DFT results

Br1 In5 S5 [Pmn2_1] was studied in r²SCAN, where its 1D u_rms(In) at 298 K equals 0.145 Å, its 1D u_rms(S) at 298 K equals 0.114 Å and its 1D u_rms(Br) at 298 K equals 0.127 Å.

As1 In2 Sb1 [I-42d] was studied in r2SCAN+rVV10, where its 1D u_rms(In) at 298 K equals 0.120 Å, its 1D u_rms(Sb) at 298 K equals 0.111 Å and its 1D u_rms(As) at 298 K equals 0.108 Å.

F6 Ga1 Pd1 [P-1] was studied in r²SCAN, where its 1D u_rms(Pd) at 298 K equals 0.075 Å, its 1D u_rms(Ga) at 298 K equals 0.079 Å and its 1D u_rms(F) at 298 K equals 0.106 Å.

N6 W5 [P6_3/mcm] was studied in r²SCAN, where its 1D u_rms(W) at 298 K equals 0.039 Å and its 1D u_rms(N) at 298 K equals 0.054 Å.